First-principles data

* MgZn2O3 [Pmm2], N substituting for O (site 4 of 4), 1 in 24: r²SCAN substitutional energy 5.3 eV
* trigonal SnSi5Ge6 [P3m1], substitutional Ga impurity at the Si site (site 3 of 5), 1-in-15 replacement: PET-OMat-S (machine-learned potential) substitutional energy -0.1 eV
* triclinic In3GaAl2N6 [P1], substitutional C impurity at the N site (site 2 of 6), 1-in-12 replacement: SCAN (remark: doubtful: it includes the strain energy of another functional's geometry) substitutional energy 3.8 eV
* rhombohedral Zr4CN3 [R-3m], substitutional Sc impurity at the Zr site (next to 3 C and 3 N), 1-in-16 replacement: r2SCAN+rVV10 (remark: doubtful: it includes the strain energy of another functional's geometry) substitutional energy -0.1 eV
* tetragonal LuNiBi [I-4m2], substitutional Si impurity at the Bi site, -1% (001) epitaxial strain, dopant fraction 1/8: PBEsol substitutional energy 0.1 eV
* cubic lithium fluoride (LiF) [Fm-3m], substitutional S impurity at the F site, 1-in-16 replacement: PBE (remark: doubtful: it includes the strain energy of another functional's geometry) substitutional energy 7.3 eV
* trigonal Bi3Te2S [P-3m1], substitutional P impurity at the S site, 1-in-6 replacement: PBE+D3 (remark: doubtful: it includes the strain energy of another functional's geometry) substitutional energy 1.3 eV
* cubic Ag3Ga [Pm-3m], substitutional Si impurity at the Ga site, 1-in-8 replacement: PBEsol (remark: doubtful) substitutional energy 0.6 eV